| Formula | Symmetry | Case | Method | Remark | Calculated bandgap energy [eV] |
|---|---|---|---|---|---|
| GeSi3C6 | Cm | at 15 GPa | GFN1-xTB (tight binding) | doubtful: it relaxed to a cell whose proportions differ from the given one's by over 8% | 0.00 |
| Al2Te5 | I4/m | - | HSE | - | 1.82 |